formula & space group & system & theory & remark & result \\
\hline
YFeF6 & C2/m & (100) surface, 13.1 Å film & SCAN+rVV10 & - & largest spin moment on one atom 4.289 μB \\
Sr$_2$NiGe & R3m & - & PBEsol & without LO-TO splitting & top optical phonon 216 cm⁻¹ \\